Calculated properties

crystal	symmetry	system	experiment	functional	remark	result
Sc₄Au₃Tl	#166	at 3 GPa	-	vdW-DF3-opt2	-	average volume per atom 19.4 Å3/atom
MgZrPdZn	#216	-	-	PET-OMat-S (machine-learned potential)	-	Hill-averaged shear modulus GH 40.97 GPa; Hill-averaged Young's modulus 108.5 GPa; elastic stiffness c11 135.1 GPa; elastic stiffness c12 86.29 GPa; elastic stiffness c44 57.96 GPa; Poisson's ratio (Hill) 0.324
MoTaC₂	#156	-	-	MS1	-	average volume per atom 12.5 Å3/atom
AlHfBi	P4/nmm	on the lattice of MgHfBi	-	HSE06	-	computed bandgap energy 0.00 eV
RbHS	Cmcm	on the lattice of KHS	-	r2SCANh	-	computed bandgap energy 4.46 eV
LaZrGe	#129	-	-	PET-OMat-S (machine-learned potential)	-	average volume per atom 25.9 Å3/atom
In₄Ga₃N₃As₄	#160	-	-	HSE06	-	density of states within about 0.4 eV of the Fermi energy 0.062 states/eV per atom
La₄CoIr₃Ge₄	#121	-	-	PBEsol	-	density of states within about 0.4 eV of the Fermi energy 0.682 states/eV per atom; spin polarisation in the vicinity of the Fermi level 9.98 %; Hill-averaged shear modulus GH 37.28 GPa; Hill-averaged Young's modulus 95.97 GPa; frequency of the highest optical mode at Γ in the computed cell 235.3 1/cm; largest local spin magnetic moment μ_spin 0.589 Bohr magnetons
CClN	#59	at 6 GPa	-	HSE06+D3	-	computed minimum direct band gap 7.024 eV
MgHfF₆	#225	-	-	PBEsol	-	lowest zone-center optical phonon frequency (negative if imaginary) 33.42 1/cm; direction-averaged optical dielectric constant 1.984; isotropically averaged refractive index n(λ → ∞) 1.408; birefringence n∥ − n⊥ relative to the optic axis 0.000
CaPd₂P₂	#123	-	-	PET-OMat-S (machine-learned potential)	-	average volume per atom 17.2 Å3/atom
PtO₂F	#20	-	-	PBEsol	-	computed bandgap energy 0.00 eV
NaGaGeS₄	#82	-	-	PBEsol	-	direction-averaged hole mass mh (harmonic mean) 0.891 mₑ; Hill-averaged shear modulus GH 10.65 GPa; Hill-averaged Young's modulus 27.93 GPa; elastic stiffness c11 48.84 GPa; elastic stiffness c12 13.82 GPa; elastic stiffness c13 19.05 GPa
3R-tantalum(IV) selenide	-	at 4 GPa	TaSe2 (3R, R3m) at ambient pressure: a = 3.428 Å, density = 8.6 g/cm³	r2SCAN+D3(BJ)	-	cell length a 3.401 Å; lattice constant c 18.41 Å; mass per unit volume 9.152 g/cm3; average nearest-neighbor distance 2.571 Å; shortest Se nearest-neighbour distance 2.570 Å; maximum distance from Se to its first-shell neighbors 2.575 Å
MgLuY	#107	-	-	PBEsol	-	ρλ along the c-axis 25.46 10⁻¹⁶ Ω m²
FrNa₂TaO₄	#121	-	-	r2SCAN	-	average volume per atom 18.5 Å3/atom
Na₂YBiO₄	#10	-	-	HSE06	-	compression modulus 83 GPa
V₅Pt	#12	-	-	HSE06	-	computed bandgap energy 0.00 eV
In₂AlPSb₂	#156	-	-	AK13	-	direction-averaged hole mass mh (harmonic mean) 0.164 mₑ
WMo₂STe₃Se₂	#8	-3% biaxial strain in the (001) plane	-	BEEF-vdW	-	energy difference ΔE with respect to the unstrained lattice 24.01 meV atom⁻¹; average in-plane stress (σxx + σyy)/2 (tensile > 0) -5.302 GPa
AgCuZnAl	#216	-	-	HSE06	-	density of states within about 0.2 eV of the Fermi energy 0.153 states/eV per atom; mean magnitude of the group velocity on the Fermi surface 17.14 10⁵ m/s; Hill-averaged shear modulus GH 34.59 GPa; Hill-averaged Young's modulus 93.64 GPa; elastic stiffness c11 119.1 GPa; elastic stiffness c12 100.1 GPa
Ca₂CuInS₄	#121	-	-	PBEsol	-	Hill-averaged shear modulus GH 5.87 GPa; Hill-averaged Young's modulus 16.99 GPa; elastic stiffness c11 57.58 GPa; elastic stiffness c12 52.81 GPa; elastic stiffness c13 49.65 GPa
Sr₂ZnCd₃Sn₂Si₂	#5	-	-	LDA	doubtful: it includes the strain energy of another functional's geometry	enthalpy of formation -0.28 eV per atom
SrFeIrSe₆	#149	-	-	LDA	-	net spin moment 0.05 μB per atom